DFT results

## Mo(110), with half a layer of O in threefold hollows (2×1), surface O atom (bonded to 3 Mo, and to Ti of the adsorbate; 0.2 Å above the adsorbate-free surface's top heavy atom; one of 2 alike) beside the adsorbed product of the step TiCl4 → TiCl3* + Cl*, coverage 0.89 per nm²
RPBE ΔSCF on r2SCAN+rVV10 geometries results
remark: its lab check passed, but had no case like this; the product may have lower forms
O 1s binding energy (referenced to the Fermi level, calibrated to one measured line): 530.92 eV

## fcc Rh Σ5 (310)[001] symmetric tilt grain boundary with Al segregant, 1.09 at/nm² of solute
DFT (r2SCAN) results
remark: this method missed its lab check
solute segregation energy from its most stable site in bulk Rh to the most favourable segregation site (negative for exothermic segregation): -0.15 eV